Computed values

compound  space group  case  functional  remark  distance between Pd and its closest neighboring atom at the core, charge 0 [angstrom]  Loewdin partial charge of the palladium atom at the dislocation core, for overall defect charge 0 [e]  core-centre distance of the minimum-energy site, charge 0 [angstrom]  Voronoi excess volume, before segregation, of its most favourable core site at charge 0 [%]
germanium (Ge)  #227  Pd_Ge at a Lomer edge dislocation, Burgers vector 1/2⟨110⟩, line along ⟨110⟩, glide plane (001), core structure: 5/7 ring, one defect per 16.1 Å of line  r²SCAN  the crystal between the cell's cores is strongly sheared  2.37  0.40  8.9  2.0